DFT results

Crystal  Symmetry  Case  Theory  Electron affinity [eV]
As4CdGeIn2  I-42m  (101)-oriented surface, half a layer of Cd termination above As, from the bulk band edges  HSE06  4.51
ordered ZnGe0.5Si0.5P2  I-4  (110)-oriented surface, ZnSiP2 termination above ZnGeP2, from the bulk band edges  r²SCAN  4.19
O6Sc2W  P4_2/mnm  (110)-oriented surface, O termination above 2 O, from the bulk band edges  r²SCAN  4.60
CrF4Sr  I4/mcm  (101)-oriented surface, F termination above Sr, from the bulk band edges  r²SCAN+U  0.59